{"formula": "quartz (SiO₂)", "sg": "P3₂21", "case": "O-site F next to Si-site Hf (FO–HfSi), net spin 1 μB at charge 0 and 0 μB at charge -1, in a metastable form at charge 0", "xc": "DD-r2SCAN", "remark": "one charge is never the lowest (negative U); it has rearranged away from the named sites; one vibration describes it poorly; such values missed their lab check", "Huang–Rhys factor S for relaxation in charge state 0 from the geometry of charge state -1": 45, "effective vibrational energy ħΩ of the charge 0 state along the 0/-1 configuration coordinate [meV]": 42, "Huang–Rhys factor S for relaxation in charge state -1 from the geometry of charge state 0": 160, "effective vibrational energy ħΩ of the charge -1 state along the 0/-1 configuration coordinate [meV]": 20, "full width at half maximum of the emission band at 0 K for electron capture at charge 0 [eV]": 0.51, "luminescence band width at 0 K for capture of a hole by the defect with charge -1 [eV]": 0.54}